{"formula": "trigonal GeO2(10-10) covered by C49 HfGe2(001)", "xc": "r2SCAN+rVV10", "shortest distance across [Å]": 1.81, "interface dipole [eV]": -1.46}
{"formula": "P-62m Pd2Si(10-10) on Ibam Ba2ZnAs2(010)", "xc": "r2SCAN+rVV10", "shortest distance across [Å]": 2.60, "interface dipole [eV]": 2.30}